{"formula": "AlEt3 adsorbed on bare Cu(111)", "case": "molecular adsorption, coverage 1.14 nm⁻²", "xc": "r2SCAN+rVV10", "length of the shortest adsorbate-to-surface Al-Cu bond [angstrom]": 2.53, "length of the shortest adsorbate-to-surface C-Cu bond [angstrom]": 2.16, "maximum change in Al–C bond length upon adsorption [angstrom]": 0.219, "maximum change in C–H bond length upon adsorption [angstrom]": 0.012}